Calculated properties

crystal; symmetry; case; method; remark; result
Mg4Co; I4/m; -; HSE12s; without LO-TO splitting; top zone-centre optical mode 293 1/cm
B2PAs; P-4m2; P = 16 GPa; GGA-PBEsol; doubtful; total (electronic + ionic) dielectric constant 10